[r2SCAN+rVV10] C₉H₄Cl₃IO (P1̄, triclinic): elastic stiffness constant C24 = -2.2 GPa, elastic stiffness constant C25 = -3.0 GPa, elastic stiffness constant C26 = 3.7 GPa, elastic stiffness constant C34 = 0.5 GPa, elastic stiffness constant C35 = 2.1 GPa, elastic stiffness constant C36 = 1.4 GPa